Computed values

With MACE-MPA-0 (machine-learned potential), we obtain for Sc<sub>2</sub>CSb (P6<sub>3</sub>/mmc) a shear modulus (Hill average) of 54.89 GPa, a Young's modulus (Hill average) of 136.9 GPa, an elastic constant C11 of 190.7 GPa, an elastic constant C12 of 71.94 GPa, an elastic constant C13 of 40.45 GPa and an elastic constant C33 of 142.6 GPa. Calculations on Rb2AuCuSe2 (C2/m) with PET-OMAD-S (machine-learned potential) yield a bulk modulus of 17 GPa.